Within r²SCAN, a Ga atom (bonded to 5 O; to 4 O without the defect; 3.49 Å from the defect) at interstitial H (charge -1; as H on metal; nearest metals Zn at 1.6 Å, In at 1.8 Å, In at 3.2 Å, In at 3.4 Å and Ga at 3.5 Å) in amorphous indium gallium zinc oxide with an atomic ratio of In:Ga:Zn = 2:1:1 (remark: not checked against measurements; a learned potential made the glass; usually not the lowest form at this charge; includes a lasting rearrangement of the glass; without the cell's charged background, about 0.2 eV higher per unit of positive charge; with the core hole its sign may differ) is found to have a Ga 1s binding energy shift without final-state effects, relative to the Ga average in the defect-free film of -0.25 eV and an initial-state Ga 1s core-level binding energy shift relative to the same atom in the defect-free structure of 0.10 eV.

A Ga atom (bonded to 5 O; 3.16 Å from the defect) at interstitial H (charge -1; as H on metal; nearest metals Ga at 1.9 Å, In at 1.9 Å, Ga at 3.2 Å, Ga at 3.2 Å and Ga at 3.4 Å) in am-InGaZnO$_4$ was studied in r²SCAN (remark: not checked against measurements; a learned potential made the glass; usually not the lowest form at this charge; includes a lasting rearrangement of the glass; without the cell's charged background, about 0.2 eV higher per unit of positive charge; with the core hole its sign may differ), where its Ga 1s binding energy shift without final-state effects, relative to the Ga average in the defect-free film equals 0.40 eV and its initial-state Ga 1s core-level binding energy shift relative to the same atom in the defect-free structure equals -0.09 eV.

Within r²SCAN, a Ga atom (bonded to 4 O; 3.76 Å from the defect) at an O vacancy holding one H (charge +1; as H on metal; the missing O was bonded to 2 In, 1 Ga and 1 Zn; nearest metals In at 1.8 Å, Zn at 2.2 Å, Ga at 2.2 Å, In at 2.5 Å and Zn at 3.4 Å) in amorphous In-Ga-Zn oxide (In:Ga:Zn = 1:3:6) (remark: not checked against measurements; a learned potential made the glass; includes a lasting rearrangement of the glass; without the cell's charged background, about 0.2 eV higher per unit of positive charge; with the core hole its sign may differ) is found to have a Ga 1s binding energy shift without final-state effects, relative to the Ga average in the defect-free film of -0.10 eV and an initial-state Ga 1s core-level binding energy shift relative to the same atom in the defect-free structure of 0.33 eV.

A Ga atom (bonded to 4 O; 2.85 Å from the defect) at an O vacancy holding two H (charge 0; as two H on metals; the missing O was bonded to 4 Ga; nearest metals Ga at 1.8 Å, Ga at 2.1 Å, Ga at 2.2 Å, Ga at 2.3 Å and Ga at 3.2 Å) in am-Ga$_2$O$_3$ was studied in r²SCAN (remark: not checked against measurements; a learned potential made the glass; with the core hole its sign may differ), where its Ga 1s binding energy shift without final-state effects, relative to the Ga average in the defect-free film equals -0.47 eV and its initial-state Ga 1s core-level binding energy shift relative to the same atom in the defect-free structure equals -0.18 eV.

A Ga atom (bonded to 5 O; 2.57 Å from the defect) at interstitial H (charge -1; as a hydroxyl; nearest metals Ga at 2.3 Å, Ga at 2.5 Å, Ga at 2.6 Å, Zn at 3.1 Å and Zn at 3.1 Å) in amorphous Ga-Zn oxide (Ga:Zn = 1:2) was studied in r²SCAN (remark: not checked against measurements; a learned potential made the glass; metals trap two of the electrons, and in HSE06 such forms are almost never as stable as charge +1; without the cell's charged background, about 0.2 eV higher per unit of positive charge; with the core hole its sign may differ), where its Ga 1s binding energy shift without final-state effects, relative to the Ga average in the defect-free film equals 0.13 eV and its initial-state Ga 1s core-level binding energy shift relative to the same atom in the defect-free structure equals 0.02 eV.

A Ga atom (neighbours O at 1.87, 1.91, 1.93 and 2.31 Å; H at 1.56 Å; nearest metal Ga at 2.97 Å; 1.56 Å from the defect) at interstitial H (charge -1; as H on metal; nearest metals Ga at 1.6 Å, In at 2.5 Å, In at 2.7 Å, Ga at 3.2 Å and Ga at 3.3 Å) in amorphous indium gallium zinc oxide with an atomic ratio of In:Ga:Zn = 3:2:1 was studied in r²SCAN (remark: not checked against measurements; a learned potential made the glass; usually not the lowest form at this charge; includes a lasting rearrangement of the glass; without the cell's charged background, about 0.2 eV higher per unit of positive charge; with the core hole its sign may differ), where its Ga 1s binding energy shift without final-state effects, relative to the Ga average in the defect-free film equals 0.00 eV and its initial-state Ga 1s core-level binding energy shift relative to the same atom in the defect-free structure equals -0.35 eV.

Within r²SCAN, a Ga atom (bonded to 4 O; 3.94 Å from the defect) at an O vacancy (charge 0; the missing O was bonded to 2 In and 1 Ga; nearest metals In at 1.6 Å, In at 1.8 Å, Ga at 2.2 Å, Ga at 3.6 Å and Ga at 3.7 Å) in amorphous InGaO_x (In/Ga = 1/1) (remark: not checked against measurements; a learned potential made the glass; with the core hole its sign may differ) is found to have a Ga 1s binding energy shift without final-state effects, relative to the Ga average in the defect-free film of -0.09 eV and an initial-state Ga 1s core-level binding energy shift relative to the same atom in the defect-free structure of -0.07 eV.

Within r²SCAN, a Ga atom (bonded to 5 O; 3.85 Å from the defect) at an O vacancy holding one H (charge -1; as H on metal; the missing O was bonded to 2 Ga and 2 Zn; nearest metals Ga at 1.1 Å, Ga at 1.7 Å, Zn at 2.5 Å, Ga at 3.2 Å and Zn at 3.4 Å) in amorphous Ga-Zn oxide (Ga:Zn = 2:1) (remark: not checked against measurements; a learned potential made the glass; metals trap two of the electrons, and in HSE06 such forms are almost never as stable as charge +1; includes a lasting rearrangement of the glass; without the cell's charged background, about 0.2 eV higher per unit of positive charge; with the core hole its sign may differ) is found to have a Ga 1s binding energy shift without final-state effects, relative to the Ga average in the defect-free film of -0.48 eV and an initial-state Ga 1s core-level binding energy shift relative to the same atom in the defect-free structure of -0.45 eV.

A Ga atom (neighbours O at 1.85, 1.87 and 1.88 Å; H at 1.61 Å; nearest metal Zn at 2.85 Å; 1.61 Å from the defect) at an O vacancy holding one H (charge -1; as H on metal; the missing O was bonded to 1 Ga and 2 Zn; nearest metals Zn at 1.6 Å, Zn at 1.9 Å, Ga at 2.0 Å, Zn at 2.9 Å and Ga at 3.3 Å) in amorphous indium gallium zinc oxide with an atomic ratio of In:Ga:Zn = 1:1:2 was studied in r²SCAN (remark: not checked against measurements; a learned potential made the glass; it may ionize in a larger cell; metals trap two of the electrons, and in HSE06 such forms are almost never as stable as charge +1; without the cell's charged background, about 0.2 eV higher per unit of positive charge; with the core hole its sign may differ), where its Ga 1s binding energy shift without final-state effects, relative to the Ga average in the defect-free film equals 0.07 eV and its initial-state Ga 1s core-level binding energy shift relative to the same atom in the defect-free structure equals 0.34 eV.

Within r²SCAN, a Ga atom (bonded to 4 O; 3.65 Å from the defect) at an O vacancy (charge +2; the missing O was bonded to 1 In, 1 Ga and 2 Zn; nearest metals Ga at 1.9 Å, In at 2.4 Å, Zn at 2.4 Å, Zn at 2.9 Å and Zn at 3.0 Å) in amorphous indium gallium zinc oxide with an atomic ratio of In:Ga:Zn = 3:1:2 (remark: not checked against measurements; a learned potential made the glass; includes a lasting rearrangement of the glass; without the cell's charged background, about 0.2 eV higher per unit of positive charge; with the core hole its sign may differ) is found to have a Ga 1s binding energy shift without final-state effects, relative to the Ga average in the defect-free film of 0.04 eV and an initial-state Ga 1s core-level binding energy shift relative to the same atom in the defect-free structure of 0.37 eV.

Within r²SCAN, a Ga atom (with a share of the trapped electrons; neighbours O at 1.84, 1.87 and 1.89 Å; nearest metal In at 2.83 Å; 1.77 Å from the defect) at an O vacancy (charge 0; the missing O was bonded to 2 In and 2 Ga; nearest metals Ga at 1.8 Å, In at 1.9 Å, Ga at 2.2 Å, In at 2.7 Å and Ga at 3.3 Å) in amorphous InGaO_x (In/Ga = 3/1) (remark: not checked against measurements; a learned potential made the glass; it may ionize in a larger cell; with the core hole its sign may differ) is found to have a Ga 1s binding energy shift without final-state effects, relative to the Ga average in the defect-free film of -0.29 eV and an initial-state Ga 1s core-level binding energy shift relative to the same atom in the defect-free structure of -0.02 eV.

A Ga atom (bonded to 4 O; 3.59 Å from the defect) at interstitial H (charge -1; as a hydroxyl; nearest metals Zn at 2.3 Å, Zn at 2.4 Å, Ga at 2.5 Å, Ga at 2.6 Å and In at 2.6 Å) in amorphous In-Ga-Zn oxide (In:Ga:Zn = 3:1:1) was studied in r²SCAN (remark: not checked against measurements; a learned potential made the glass; it may ionize in a larger cell; metals trap two of the electrons, and in HSE06 such forms are almost never as stable as charge +1; without the cell's charged background, about 0.2 eV higher per unit of positive charge; with the core hole its sign may differ), where its Ga 1s binding energy shift without final-state effects, relative to the Ga average in the defect-free film equals 0.07 eV and its initial-state Ga 1s core-level binding energy shift relative to the same atom in the defect-free structure equals 0.02 eV.